formula, symmetry, method, mean atomic volume [Å3/atom]
Sr₃Al₂O₆, "R-3, no. 148", r²SCAN+rVV10, 15
Cu₂ZnSiTe₄, "I-4, no. 82", r²SCAN+rVV10, 26